| crystal | case | method | remark | result |
|---|---|---|---|---|
| tetragonal P42/nmc phase of HfO2 with Al (3.12% of cation sites) and Y (3.12% of cation sites), charge-balanced by vacancies on 1.56% of the O sublattice | 0 GPa, Hf30AlYO63 quasirandom supercell, single configuration | HSE06 | not checked against measurements; the tetragonal cell is distorted, and is tetragonal only on average | mean optical permittivity 4.32 |
| monoclinic hafnium oxide | (La_Hf + Zr_Hf) complex, charge 0, spin 1/2, about C1 symmetry, nucleus: Hf with 7 O at 2.02 to 2.29 Å, 3.89 Å from the atom with the most spin | HSE06 | the isotropic part lacks core polarization | principal ¹⁷⁷Hf hyperfine value (smallest in size) 0.60 MHz; principal ¹⁷⁷Hf hyperfine value (middle in size) 0.73 MHz; principal ¹⁷⁷Hf hyperfine value (largest in size) 10.3 MHz |
| protonolysis reaction YCl3(g) + H2O2(g) → Y(OOH)Cl2(g) + HCl(g) | - | collision-limit rate theory on ωB97M-V//ωB97X-D3(BJ) | this method missed its lab check on rates; no saddle was found, and the real rate may be far lower | log10 of an upper bound on the rate constant in cm³ molecule⁻¹ s⁻¹ (100 °C, high-pressure limit) -10.2; log10 of an upper bound on the rate constant in cm³ molecule⁻¹ s⁻¹ (200 °C, high-pressure limit) -10.1; log10 of an upper bound on the rate constant in cm³ molecule⁻¹ s⁻¹ (300 °C, high-pressure limit) -10.0; log10 of an upper bound on the rate constant in cm³ molecule⁻¹ s⁻¹ (400 °C, high-pressure limit) -9.9 |
| H at the coherent Cu(111)–2 ML h-BN interface | Γ = 1/0.66 atoms/nm², 1:1 interface supercell, twisted by 0°, BN lattice strained 0.7% and 0.7% | rev-vdW-DF2 | the same calculation in r2SCAN missed its lab check; an idealized interface, with no sites tried inside the BN; includes a transfer of charge that parted faces wouldn't have | Rice-Wang change in the work of separation per solute atom (negative if embrittling) (solute on the BN fracture surface) 2.18 eV |